First-principles data

SnCdSeTe, sheet by WC (remark: doubtful: it includes the strain energy of another functional's geometry) => E_f -0.26 eV per atom
Pb2ZrTiO6 [No. 123], at 5 GPa, started as Cmmm by HSE06 => calculated lowest direct bandgap 3.353 eV, enthalpy relative to the P4/mmm phase 0.000 meV per atom
La2O2Te [I4/mmm], -1% biaxial strain in the (001) plane by PBE => lowest optical-branch frequency at the BZ center (negative for an imaginary mode) 70.55 cm⁻¹, mean high-frequency relative permittivity 7.107
Hf5SiN8 [No. 166] by LDA => calculated bandgap 0.92 eV
PdIrSi [No. 189] by r²SCAN+rVV10 => calculated bandgap 0.00 eV
Sr6PbSnO2 [No. 123], +2% uniaxial strain along [100], other dimensions held by LDA => nearest-neighbor distance averaged over all atoms 2.740 angstrom, shortest O nearest-neighbour distance 2.517 angstrom, maximum first-shell bond length around oxygen 2.573 angstrom
Co10Pt5Ni [No. 6] by PBEsol => E_f -0.05 eV per atom
KGeI3 [No. 160] by HSE06@PBE => calculated bandgap 1.39 eV
Ba2PbTi3O9 [No. 164] by r²SCAN => calculated lowest direct bandgap 2.457 eV
MgGeN2 [No. 156] by PBE => volume 12.3 Å3/atom
HfTi3Si4 [No. 31], Pmn21 order with 40% unlike pairs by PBEsol (remark: doubtful: it includes the strain energy of another functional's geometry) => ΔE relative to the P21/m ordered structure (30% unlike pairs) -0.526 meV per atom
Ga3NP2 [P3m1] by LDA => lowest optical-branch frequency at the BZ center (negative for an imaginary mode) 70.94 cm⁻¹
AlIn3P4 [P-43m] by r²SCAN (remark: doubtful: it includes the strain energy of another functional's geometry) => E_f -0.45 eV per atom
marshite (CuI) by LDA => me* 0.13 m0; vs experimental value: electron mass = 0.3 m_e (γ, zincblende)
HfTiO4 [P2/c] by PET-OMat-S (machine-learned potential) => volume 11.3 Å3/atom
FeGa3 [P42/mnm] by RPBE => calculated lowest direct bandgap 0.682 eV